Computed values

Compound & Symmetry & Case & Method & Remark & Result & experimental value \\
\hline
zirconium beryllium boride Zr₃BeB₅ & P6̄2m & spin-orbit: if heavy & phonons alone in r2SCAN, at 300 K & - & ρph(300 K) 9.12 μΩ·cm; conduction-electron mean free path at 300 K calculated with r2SCAN plus any correction for spin-orbit interaction 18.4 nm & - \\
AgGaSiTe₄ & I4̄ & - & r2SCAN+rVV10 & - & computed smallest valence-to-conduction band separation at the same k-point 1.78 eV & - \\
LiGa2Ge2 & I-42d & (112) surface, another cut & r²SCAN & - & surface energy σ 0.7 J/m² & - \\
Pb₂MgMn₂Se₃Br₄ & C2/m & - & r2SCAN+U+rVV10 & - & magnetization M 0.0 Bohr magnetons per atom & - \\
PbAs₂Te₄ & C2/m & - & r2SCAN+rVV10 & - & heat of formation -0.1 eV atom⁻¹ & - \\
intermetallic Mn₂TaAl & Fm3̄m & - & r²SCAN & - & heat of formation -0.2 eV atom⁻¹ & - \\
BeGa₂GeN₄ & I4̄2m & - & r2SCAN+rVV10 & - & volume per atom 10 Å3/atom & - \\
Y2AuC2 & I4/mmm & spin-orbit: if heavy & Eliashberg theory (on r2SCAN's linear response, with PBEsol's spin-orbit correction) & - & isotropic Eliashberg Tc 0.4 K; r2SCAN superconducting critical temperature from the anisotropic Eliashberg equations with any spin–orbit coupling (SOC) correction applied 0.5 K; EPC constant λ 0.39; ω_log (r2SCAN, with any SOC correction) 29.7 meV; r2SCAN electronic specific heat coefficient γ, including any spin-orbit correction 6.79 mJ/(mol K²); intrinsic London penetration depth from r²SCAN, with any correction for spin-orbit coupling 55 nm & - \\
Mn4B4H & Pmm2 & - & r²SCAN & the magnetic order is undecided & maximum on-site magnetic moment 2.30 μB; μ0M 1.51 T; Fermi-level spin polarization magnitude 23 %; energy of the lowest non-ferromagnetic order relative to the ferromagnetic state 3 meV per magnetic atom & - \\
cobalt tin tantalum oxide CoSnTa₂O₈ & Cmcm & - & r2SCAN+U & - & G 94 GPa; Young's modulus of elasticity 244 GPa & - \\
lithium silver fluoride Li₃Ag₂F₄ & P3̄m1 & - & r2SCAN, Reuss's bound at 300 K & - & BR (300 K, r2SCAN) 72.2 GPa & - \\
magnesium cadmium zinc arsenide MgCdZn₂As₄ & P2₁ & (102̄) surface & r²SCAN & - & surface energy σ 0.6 J/m² & - \\
Pd5Au2In2 & Cmcm & (100) surface & r²SCAN & - & E_vac − EF 4.7 eV & - \\
lanthanum thorium hydride LaTh₂H₆ & I4/mmm & - & r²SCAN & - & density 7.97 g cm⁻³; signed distance to the hull of all other phases (positive above) 1 meV per atom; E_coh 3.95 eV atom⁻¹; DOS(EF) 0.20 per eV per atom & - \\
Ca₆Sn₂NH & Fm3̄m & temperature: 600, bands: hse06, carriers: holes, doping: 19 & derived from AMSET without the carriers' screening of phonons (r2SCAN's bands fitted to HSE06's, with spin-orbit coupling), and from the phonons' Boltzmann equation (r2SCAN) & - & maximum p-type thermoelectric figure of merit at 600 K (κL scaled from 300 K) 0.59 & - \\
calcium peroxide & C2/c & - & r²SCAN & - & heat of formation -2.2 eV atom⁻¹ & CaO2 (C11, I4/mmm): formation enthalpy = -652.7 kJ/mol, or -2.255 eV/atom (298.15 K) \\
cadmium beryllium sulfide CdBeS₂ & I4̄2d & - & HSE & - & volume per atom 19 Å3/atom & - \\
Cu₂HgSiTe₄ & I4̄ & - & r²SCAN & - & heat of formation -0.1 eV atom⁻¹ & - \\
CsYP₂Se₆ & P312 & - & r2SCAN+rVV10 & - & G 5 GPa; Young's modulus of elasticity 14 GPa & - \\
iron cobalt phosphide FeCoP₂ & Pmn2₁ & - & r²SCAN & - & density 6.58 g cm⁻³; signed distance to the hull of all other phases (positive above) 1 meV per atom; E_coh 4.52 eV atom⁻¹; DOS(EF) 0.24 per eV per atom & - \\
lutetium thallium carbide Lu₂TlC & R3̄m & - & r²SCAN & - & volume per atom 21 Å3/atom & - \\
magnesium hafnium nitride Mg₂HfN₂ & P6₃mc & spin-orbit: if heavy & the Boltzmann equation for a metal (r2SCAN, scaled by Ziman's formula, with PBEsol's spin-orbit correction) & - & r2SCAN Ziman electron-phonon resistivity at 77 K, SOC-corrected where applicable 1.16 μΩ·cm & - \\
intermetallic TiNbRu₂ & Fm3̄m & (331) surface & r²SCAN & - & surface energy σ 2.4 J/m² & - \\
SrZnOS & R3m & - & Meep, on r2SCAN with the gap of HSE06 & - & wire-grid polarisation extinction ratio for 193 nm light 39.2 dB; transmittance of the wire-grid polariser at a wavelength of 193 nm 20 % & - \\